Crystal	Symmetry	Case	Method	Remark	Defect–dislocation interaction energy at defect charge q = 0, with attraction counted as positive [eV]
Si	Fd-3m	interstitial N at the Frank partial of vacancy type, Burgers vector 1/3⟨111⟩, line along ⟨110⟩, fault plane (111), core structure: 5/7 ring, with every atom fourfold, one defect per 15.4 Å of line	dielectric-dependent r2SCAN hybrid on r2SCAN geometries	the same calculation in r2SCAN missed its lab check	2.51